DFT results

PW91 gives SrGaAl [P-6m2] a density of states N(E) averaged over approximately E<sub>F</sub> ± 0.2 eV of 0.531 states/eV per atom and an average electron speed at the Fermi level of 4.668 10⁵ m/s. DFT-PBE predicts that zinc-blende Sn<sub>0.5</sub>Ge<sub>0.5</sub> (remark: doubtful) has a density of states N(E) averaged over approximately E<sub>F</sub> ± 0.2 eV of 0.058 states/eV per atom. vdW-DF2 gives a sheet of Nb2WMoS8 [Cm] (1 layer) a density of states N(E) averaged over approximately E<sub>F</sub> ± 0.2 eV of 0.510 states/eV per atom. DFT-PBEsol gives the (100) surface of TaNb3O8 [Cmmm] (10.4 Å film) a density of states N(E) averaged over approximately E<sub>F</sub> ± 0.2 eV of 0.367 states/eV per atom. PBE+D3(BJ) predicts that a sheet of RhAsI [P3m1] (3 layers) has a density of states N(E) averaged over approximately E<sub>F</sub> ± 0.2 eV of 0.555 states/eV per atom. DFT-PBEsol predicts that the (100) surface of AgCuIn<sub>4</sub> [I422] (10.2 Å thick film) has a density of states N(E) averaged over approximately E<sub>F</sub> ± 0.2 eV of 0.455 states/eV per atom. DFT-PBEsol gives the (001) surface of NaNiSe<sub>2</sub> [C2/c] (4.9 Å thick film) a density of states N(E) averaged over approximately E<sub>F</sub> ± 0.2 eV of 0.741 states/eV per atom. DFT-PBE predicts that the (11-20) surface of NiTeSe [P3m1] (9.3 Å thick film) has a density of states N(E) averaged over approximately E<sub>F</sub> ± 0.2 eV of 0.505 states/eV per atom.